* TiAu₅ (Cmmm): PBEsol+DMFT maximum PM-phase persistent d-shell moment 0.666 μB, largest equal-time local magnetic moment of any d shell 1.735 μB, quasiparticle mass renormalization 1.443